We ran LDA on hexagonal LiCaP [P6_3/mmc, hexagonal] and found that its energy of formation is -1.09 eV per atom.
When tetragonal Cr2LaSi2 [I4/mmm, tetragonal] (ε_[110] = +1.6%, uniaxial) is calculated with PBEsol+DMFT, the largest lasting moment of a d shell in the paramagnet is 2.533 μB and the largest instantaneous moment of a d shell is 3.091 μB.
When hexagonal NbHfCS [P-6m2, hexagonal] is calculated with r2SCAN-L, the calculated band gap is 0.00 eV.
When Mn2Ni3 [I4/mmm] is calculated with MACE-MPA-0 (machine-learned potential) (remark: not the ground state; doubtful: it relaxed to a cell whose proportions differ from the given one's by over 8%), the lowest optical phonon at the zone centre (negative if imaginary) is 147.7 cm⁻¹.